First-principles data

Q: What does M05-2X give for SrCuInS3 (space group Cmcm)?
A: The theoretical smallest direct gap is 4.332 eV.

Task: estimate the TASK result for Se4SnY2 (space group C2/m).
Answer: theoretical smallest direct gap 2.151 eV

Task: estimate the sX-LDA result for AlAsGa3Sb3 (space group Cm).
Answer: theoretical smallest direct gap 0.631 eV

Q: What does evGW@r²SCAN give for In4Al3P6Sb (space group Cm) (+3% shear strain between [001] and [010])?
A: The theoretical smallest direct gap is 2.023 eV.

Q: What does r²SCAN+D4 give for BeCd5Se2Te4 (space group P3m1)?
A: The theoretical smallest direct gap is 0.738 eV.

Q: What does DD-r²SCANH give for Cd4SSe2Te3Zn2 (space group P1) (ε_biax = +1% in the (100) plane)?
A: The theoretical smallest direct gap is 1.821 eV.

Q: What does evGW0@PBEsol give for Br6Ca2Pb (space group C2/m) (ε_biax = -1.2% in the (001) plane)?
A: The theoretical smallest direct gap is 5.134 eV.

Q: What does HSE03 give for MgSeTe2Zn2 (space group P3m1) (with the lattice vectors of CdZn2SeTe2)?
A: The theoretical smallest direct gap is 1.470 eV.

Task: estimate the HSE06 result for CdHg2S5Zn2 (space group R3m).
Answer: theoretical smallest direct gap 1.462 eV and hole mass (harmonic mean over directions) 0.337 m_e

Q: What does HSE06 give for Ca2LaO6Ta (space group R-3)?
A: The theoretical smallest direct gap is 5.579 eV.

Q: What does HSE06 give for YGa6AlN8 (space group P-42m)?
A: The theoretical smallest direct gap is 3.342 eV.

Task: estimate the HISS+SOC result for CsF4TlZn (space group I4mm) (+2% [001] uniaxial strain).
Answer: theoretical smallest direct gap 5.759 eV

Task: estimate the DD-RSH-CAM result for hexagonal lanthanum(III) oxide (space group P-3m1) (+2% [1-100] uniaxial strain).
Answer: theoretical smallest direct gap 6.478 eV
In the lab, La2O3 (C-form, Ia-3) shows an optical gap of 5.6 eV (film, onset of strong absorption, UV absorption edge).

Task: estimate the HSE06 result for Mg2Se2TeZn (space group I-4m2).
Answer: theoretical smallest direct gap 2.598 eV and hole mass (harmonic mean over directions) 0.673 m_e

Task: estimate the HSE06 result for As2B3Sb (space group I-4m2) (sheared by +6.75% between the [001] and [110] axes).
Answer: theoretical smallest direct gap 1.364 eV

Q: What does DD-RSH-CAM give for HgSe3TeZn3 (space group P3m1)?
A: The theoretical smallest direct gap is 1.389 eV.

Task: estimate the GGA-PBEsol result for KNaPb2Br6 (space group R3) (+2.4% uniaxial strain along [1-100]).
Answer: theoretical smallest direct gap 2.688 eV

Q: What does HLE17 give for HfSi3O8 (space group C2/m)?
A: The theoretical smallest direct gap is 3.968 eV.

Q: What does HSEsol give for Ge2S2SeSn (space group P3m1)?
A: The theoretical smallest direct gap is 0.442 eV.

Q: What does HSE06+D3(BJ) give for AlCl7Se (space group P1) (under an applied pressure of 6 GPa)?
A: The theoretical smallest direct gap is 4.152 eV.

Task: estimate the evGW0@r²SCAN result for C2NaS2 (space group C2/m).
Answer: theoretical smallest direct gap 3.200 eV

Task: estimate the PBEsol0 result for beta-molybdenum disilicide (sheared by +1.8% between the [1-100] and [0001] axes).
Answer: theoretical smallest direct gap 1.796 eV

Q: What does SCAN give for MgScNO (space group P4/mmm) (-2.4% uniaxial strain along [001])?
A: The theoretical smallest direct gap is 1.276 eV.

Task: estimate the HSE06 result for Al2BiLaO6 (space group R3) (ε_biax = +2% in the (0001) plane).
Answer: theoretical smallest direct gap 4.575 eV

Task: estimate the HISS result for Be2SSe (space group I-42d) (under an applied pressure of 8 GPa).
Answer: theoretical smallest direct gap 3.958 eV

Task: estimate the GGA-PBEsol result for Br2Cl4HfRb2 (space group I4/m).
Answer: theoretical smallest direct gap 3.672 eV

Task: estimate the WC result for Cs3K2AuSb2 (space group R-3m) (+1.2% biaxial strain in the (0001) plane).
Answer: theoretical smallest direct gap 1.249 eV

Q: What does HLE16 give for PbSi5 (space group C2/m) (ε_biax = +2.4% in the (001) plane)?
A: The theoretical smallest direct gap is 0.553 eV.

Task: estimate the DD-RSH-CAM result for Cl4Rb3Tl (space group I4/mmm) (ε_biax = -1.5% in the (100) plane).
Answer: theoretical smallest direct gap 6.432 eV

Q: What does r²SCAN0 give for CdO6PbTe (space group P312)?
A: The theoretical smallest direct gap is 3.856 eV.

Task: estimate the r²SCANh result for Sr4CdS5 (space group I4/mmm).
Answer: theoretical smallest direct gap 2.878 eV

Task: estimate the HSE06 result for CaO (calcia) (space group Pm-3m).
Answer: theoretical smallest direct gap 4.766 eV
In experiments on CaO (NaCl structure, Fm-3m), the smallest direct gap is 6.88 eV (2 K, at X).